Q: What does PBEsol on rescaled r2SCAN geometries give for a free-standing 0.72 nm thick (100) film of Cu in Fm-3m (4 atomic layers, with 7.8 Cl atoms/nm² adsorbed in an ordered layer on the top face, 300 K, current along [011]) (remark: not checked against measurements)?
A: The ballistic electrical conductance per unit width with a rigid -0.2 eV shift of the Fermi level is 7.60 G₀/nm, the ballistic electrical conductance per unit width with a rigid -0.1 eV shift of the Fermi level is 7.85 G₀/nm, the ballistic electrical conductance per unit width with a rigid +0.1 eV shift of the Fermi level is 6.06 G₀/nm and the ballistic electrical conductance per unit width with a rigid +0.2 eV shift of the Fermi level is 5.42 G₀/nm.

Q: What does r²SCAN give for a substrate-free layer, 0.68 nm thick, parallel to the (110) plane of tetragonal WSi$_{2}$ in I4/mmm (3 atomic layers, with 5.6 F atoms/nm² adsorbed in an ordered layer on the top face, 300 K, current along [1-10]) (remark: not checked against measurements; magnetic here, unlike the bulk, perhaps spuriously)?
A: The conductance per unit width in the ballistic limit is 4.65 G₀/nm, the specific ballistic conductance G$_{b}$/A is 0.529 ×10¹⁵ S/m², the specific ballistic conductance (G/A) divided by its bulk value is 4.03, the conductivity relative to bulk at the same constant relaxation time is 2.40, the ratio of majority-spin to total ballistic conductance is 52 % and the fraction of the adsorbate-free film's ballistic conductance along the same lattice direction is 0.665.

Q: What does PBEsol on rescaled r2SCAN geometries give for a substrate-free layer, 0.74 nm thick, parallel to the (111) plane of cubic AlNi in Pm$\bar{3}$m (9 atomic layers, both faces Al-terminated, with 7.1 F atoms/nm² adsorbed in an ordered layer on the top face, 300 K, current along [1-21]) (remark: not checked against measurements)?
A: The ballistic electrical conductance per unit width with a rigid -0.2 eV shift of the Fermi level is 7.64 G₀/nm, the ballistic electrical conductance per unit width with a rigid -0.1 eV shift of the Fermi level is 8.27 G₀/nm, the ballistic electrical conductance per unit width with a rigid +0.1 eV shift of the Fermi level is 10.1 G₀/nm and the ballistic electrical conductance per unit width with a rigid +0.2 eV shift of the Fermi level is 10.5 G₀/nm.

Q: What does RPBE on rescaled r2SCAN geometries give for a substrate-free layer, 0.77 nm thick, parallel to the (100) plane of cubic Ir in Fm$\bar{3}$m (4 atomic layers, with 6.7 N atoms/nm² adsorbed in an ordered layer on the top face, 300 K, current along [001]) (remark: not checked against measurements)?
A: The conductance per unit width in the ballistic limit is 12.8 G₀/nm, the specific ballistic conductance G$_{b}$/A is 1.27 ×10¹⁵ S/m², the specific ballistic conductance (G/A) divided by its bulk value is 0.634, the conductivity relative to bulk at the same constant relaxation time is 0.396 and the fraction of the adsorbate-free film's ballistic conductance along the same lattice direction is 0.580.

Task: estimate the PBEsol on rescaled r2SCAN geometries result for a free-standing 1.07 nm thick (0001) film of Ru in P63/mmc (5 atomic layers, with 7.9 O atoms/nm² adsorbed in an ordered layer on the top face, 300 K, current along [11-20]) (remark: not checked against measurements).
Answer: ballistic electrical conductance per unit width with a rigid -0.2 eV shift of the Fermi level 16.9 G₀/nm, ballistic electrical conductance per unit width with a rigid -0.1 eV shift of the Fermi level 16.6 G₀/nm, ballistic electrical conductance per unit width with a rigid +0.1 eV shift of the Fermi level 18.8 G₀/nm and ballistic electrical conductance per unit width with a rigid +0.2 eV shift of the Fermi level 19.1 G₀/nm

Task: estimate the PBEsol + non-self-consistent spin-orbit coupling on rescaled r2SCAN geometries result for a substrate-free layer, 1.12 nm thick, parallel to the (10$\bar{1}$0) plane of hexagonal MoP in P$\bar{6}$m2 (8 atomic layers, unlike faces with the top one P-terminated, with 9.7 H atoms/nm² adsorbed in an ordered layer on the top face, 300 K, current along [0001]) (remark: not checked against measurements).
Answer: conductance per unit width in the ballistic limit 7.18 G₀/nm, specific ballistic conductance G$_{b}$/A 0.500 ×10¹⁵ S/m², specific ballistic conductance (G/A) divided by its bulk value 0.660, conductivity relative to bulk at the same constant relaxation time 0.389 and fraction of the adsorbate-free film's ballistic conductance along the same lattice direction 0.838

Q: What does r²SCAN give for a substrate-free layer, 2.38 nm thick, parallel to the (0001) plane of hexagonal Os in P6$_{3}$/mmc (11 atomic layers, 300 K, current along [11-20]) (remark: not checked against measurements)?
A: The ballistic electrical conductance per unit width with a rigid -0.2 eV shift of the Fermi level is 38.5 G₀/nm, the ballistic electrical conductance per unit width with a rigid -0.1 eV shift of the Fermi level is 38.1 G₀/nm, the ballistic electrical conductance per unit width with a rigid +0.1 eV shift of the Fermi level is 38.4 G₀/nm and the ballistic electrical conductance per unit width with a rigid +0.2 eV shift of the Fermi level is 38.7 G₀/nm.

Q: What does PBEsol on rescaled r2SCAN geometries give for a free-standing 0.75 nm thick (100) film of RuAl in Pm-3m (5 atomic layers, both faces Al-terminated, 300 K, current along [011]) (remark: not checked against measurements)?
A: The ballistic electrical conductance per unit width with a rigid -0.2 eV shift of the Fermi level is 6.04 G₀/nm, the ballistic electrical conductance per unit width with a rigid -0.1 eV shift of the Fermi level is 5.31 G₀/nm, the ballistic electrical conductance per unit width with a rigid +0.1 eV shift of the Fermi level is 4.33 G₀/nm and the ballistic electrical conductance per unit width with a rigid +0.2 eV shift of the Fermi level is 4.09 G₀/nm.

Q: What does PBEsol on rescaled r2SCAN geometries give for a substrate-free layer, 0.57 nm thick, parallel to the (001) plane of tetragonal TaP in I4$_{1}$md (4 atomic layers, unlike faces with the top one Ta-terminated, 300 K, current along the less conductive in-plane <100> axis) (remark: not checked against measurements; functionals differ widely on its moments)?
A: The conductance per unit width in the ballistic limit is 4.89 G₀/nm, the specific ballistic conductance G$_{b}$/A is 0.668 ×10¹⁵ S/m², the specific ballistic conductance (G/A) divided by its bulk value is 13.1, the conductivity relative to bulk at the same constant relaxation time is 6.18 and the ratio of majority-spin to total ballistic conductance is 53 %.

Task: estimate the RPBE on rescaled r2SCAN geometries result for a substrate-free layer, 1.28 nm thick, parallel to the (100) plane of orthorhombic NiSi in Pnma (20 atomic layers, both faces Si-terminated and cut 0.87 Å above the next Ni layer, 300 K, current along [010]) (remark: not checked against measurements).
Answer: ballistic electrical conductance per unit width with a rigid -0.2 eV shift of the Fermi level 10.2 G₀/nm, ballistic electrical conductance per unit width with a rigid -0.1 eV shift of the Fermi level 9.57 G₀/nm, ballistic electrical conductance per unit width with a rigid +0.1 eV shift of the Fermi level 7.68 G₀/nm and ballistic electrical conductance per unit width with a rigid +0.2 eV shift of the Fermi level 8.52 G₀/nm

Task: estimate the r²SCAN result for a free-standing 0.66 nm thick (100) film of CoSi in P213 (12 atomic layers, both faces Co/Si-terminated and cut 0.87 Å above the next Co/Si layer, with 5.2 O atoms/nm² adsorbed in an ordered layer on the top face, 300 K, current along the more conductive in-plane <100> axis) (remark: not checked against measurements; magnetic here, unlike the bulk, perhaps spuriously).
Answer: conductance per unit width in the ballistic limit 2.56 G₀/nm, specific ballistic conductance G$_{b}$/A 0.302 ×10¹⁵ S/m², specific ballistic conductance (G/A) divided by its bulk value 4.60, conductivity relative to bulk at the same constant relaxation time 6.27 and ratio of majority-spin to total ballistic conductance 63 %

Q: What does PBEsol give for a substrate-free layer, 1.8 nm thick, parallel to the (110) plane of cubic Pt in Fm$\bar{3}$m (13 atomic layers, 300 K, current along [001]) (remark: not checked against measurements)?
A: The ballistic electrical conductance per unit width with a rigid -0.2 eV shift of the Fermi level is 37.9 G₀/nm, the ballistic electrical conductance per unit width with a rigid -0.1 eV shift of the Fermi level is 41.9 G₀/nm, the ballistic electrical conductance per unit width with a rigid +0.1 eV shift of the Fermi level is 33.5 G₀/nm and the ballistic electrical conductance per unit width with a rigid +0.2 eV shift of the Fermi level is 27.6 G₀/nm.